Computed values

LDA run on Ge20H46N2O2Zn2 [P-1] (remark: doubtful: it includes the strain energy of another functional's geometry) finished: energy of formation = -0.01 eV/atom
PBEsol run on AlFeRuTa [F-43m] finished: lowest optical phonon at the zone centre (negative if imaginary) = 190.3 cm⁻¹
r2SCAN run on Al5Co6Nb [Cmmm] (remark: doubtful) finished: bulk modulus = 187 GPa
PET-MAD-S 1.6 (machine-learned potential) run on WRu4Al3 [Cmmm] finished: bulk modulus = 208 GPa